| Formula | System | Functional | Remark | Vertical level above valence band of amorphous InGaZnO4 (charge +1 to +2) [eV] | Relaxation energy after the vertical transition (charge +1 to +2) [eV] | Mass-weighted displacement ΔQ between the charge states (+2/+1) [amu^½ Å] |
|---|---|---|---|---|---|---|
| oxygen vacancy near the a-Al₂O₃/a-InGaZnO₄ interface | 0.4 Å into the amorphous Al2O3 from interface 2, at a site bonded to 2 Al + 2 In | HSE06 | one site in one model; one charge is only metastable; includes a wider rearrangement of the stack; not converged with the cell's size; an unsure charge correction; a lower structure may be missing; this method missed its lab check; includes rebonding | 1.28 | 2.79 | 25.6 |